First-principles data

At the r²SCAN shifted to the HSE06 gap level, Li3Zn(CO3)(PO4) [P21] shows a refractive index for 589 nm light polarised parallel to the b-axis of 1.57, a refractive index at 589 nm at 43° to the c axis of 1.63 and an index of refraction at 44° to the a-axis for a wavelength of 589 nm of 1.64.

According to r²SCAN+U shifted to the HSE06 gap, MnP4O12 [C2/c] has an index of refraction at 54° to the a-axis for a wavelength of 589 nm of 1.85, a refractive index for 589 nm light polarised parallel to the b-axis of 1.90 and a refractive index at 589 nm at 28° to the c axis of 2.03.

According to r²SCAN shifted to the HSE06 gap, Zr2Pd2AlSb [I-42d] has a refractive index at 589 nm (E ⊥ c) of 4.99 and a refractive index for 589 nm light polarised parallel to the c-axis of 5.46.

According to r²SCAN+U shifted to the HSE06 gap, MgCoPdO4 [Imma] has an index of refraction for a-polarized light (589 nm) of 2.65, a refractive index for 589 nm light polarised parallel to the b-axis of 2.85 and a refractive index for 589 nm light polarised parallel to the c-axis of 3.07.